DFT results

We ran PBEsol on a random distribution of Ar on the Co sublattice of CoSi2 in Fm-3m (2.9 per 100 lattice sites, or 9% of the Co sites) (remark: many defects may have changed form on relaxing) and found that its typical spacing from one argon atom to the closest other argon atom is 4.93 Å, its typical distance d(Ar–Co) to the closest Co atom is 3.40 Å, its typical distance d(Ar–Si) to the closest Si atom is 2.56 Å, its typical spacing from one cobalt atom to the closest other cobalt atom is 3.74 Å, its typical distance d(Co–Si) to the closest Si atom is 2.23 Å and its typical spacing from one silicon atom to the closest other silicon atom is 2.52 Å.